DFT results

formula	system	theory	shortest nonbonded distance from H of the adsorbed species to Co of the substrate surface [Å]
MeSO3H adsorbed on Co(0001), with a full layer of H in fcc hollows	molecular adsorbate, areal density 1.19 nm⁻²	r2SCAN+rVV10	2.68